First-principles data

crystal & symmetry & case & theory & remark & result & experimental value \\
\hline
TiZr5N6 & C2/m & - & LDA & - & volume 11.3 Å³/atom & - \\
InTe & #140 & - & PBEsol & without LO-TO splitting & highest zone-center phonon 183 cm-1 & - \\
TiNiO$_2$Br$_2$ & - & atomically thin sheet & PBEsol & - & lattice constant a 3.349 Å; lattice constant b 3.831 Å; mean distance to the nearest neighbour 2.127 Å; height between the outermost atoms 5.264 Å & - \\
FeMnP$_8$ & #9 & - & PBE & - & volume 14.8 Å³/atom & - \\
ordered PdGe$_{0.5}$Si$_{0.5}$ & #26 & - & PBEsol & - & density of states within about 0.2 eV of the Fermi level 0.277 states/eV per atom & - \\
GaScCu$_2$O$_4$ & #164 & - & GW (G0W0 from PBE) & - & calculated band gap 2.00 eV & - \\
ZnMg$_6$S$_7$ & #166 & +1.5% uniaxial deformation along [0001], cell otherwise fixed & PBE & - & mean distance to the nearest neighbour 2.612 Å; shortest distance from Mg to its first shell of neighbours 2.620 Å; longest distance from Mg to its first shell of neighbours 2.630 Å & - \\
Ti$_2$WHfSi$_4$ & #6 & ε$_{biax}$ = -1.5% in the (001) plane & PET-MAD-S 1.6 (machine-learned potential) & - & volume 14.7 Å³/atom & - \\
6H-SiC & #186 & initialized in the P63mc phase & PBE & - & calculated smallest direct gap 3.124 eV & SiC (cubic, F-43m): smallest direct gap = 6.0 eV (300 K) \\
Pb$_2$KPCl$_2$ & #187 & external pressure of 4 GPa & PBEsol & without LO-TO splitting & highest zone-center phonon 262 cm-1 & - \\
SnGe$_2$O$_6$ & #21 & - & rigid-ion Morse (force field) & without LO-TO splitting & highest zone-center phonon 1036 cm-1 & - \\
GaAl$_3$Sr & #22 & - & PBE & - & density of states within about 0.4 eV of the Fermi level 0.262 states/eV per atom & - \\